| Crystal | System | Functional | Remark | Stable charge state at the VBM of Al0.25Ga0.75N [e] | Stable charge state at the CBM of Al0.25Ga0.75N [e] |
|---|---|---|---|---|---|
| N dangling bond bonded to two Si, close to the interface of Si3N4 on polar Al0.25Ga0.75N faces | 5.4 Å on the a-Si3N4 side of interface 1, Al0.25Ga0.75N(0001) metal face | TASK | one site in one model; shallow levels aren't counted | 1 | -1 |
| O vacancy near the interface of SiO2 on the polar faces of Al0.25Ga0.75N | a-SiO2, 3.6 Å from interface 1 on metal-polar Al0.25Ga0.75N(0001), site with 2 Si neighbours | HSE06 | one site in one model; shallow levels aren't counted | 2 | 0.00 |